| Formula | System | Method | Remark | Base-10 logarithm of the forward rate per unoccupied site in s⁻¹, from the gas at 1 Torr, 25 °C | Base-10 logarithm of the forward rate per unoccupied site in s⁻¹, from the gas at 1 Torr, 250 °C | Base-10 logarithm of the forward rate per unoccupied site in s⁻¹, from the gas at 1 Torr, 600 °C | log10 k_ads→TS (s⁻¹) at 25 °C, adsorbed state as reactant | log10 k_ads→TS (s⁻¹) at 250 °C, adsorbed state as reactant | log10 k_ads→TS (s⁻¹) at 600 °C, adsorbed state as reactant |
|---|---|---|---|---|---|---|---|---|---|
| H-terminated Si(100)-(2×1), one H per dimer atom | etch step (*Si)2(*SiH)SiH + MeOH(g) → (*Si)2(*SiH)Si(OCH3) + H2(g) (MeOH replacing H), lateral cell area of 1.18 nm² | transition-state theory on rev-vdW-DF2//r²SCAN+rVV10 | r2SCAN+rVV10 missed its lab check on barriers | -16.6 | -8.8 | -4.5 | -10.0 | -0.8 | 4.1 |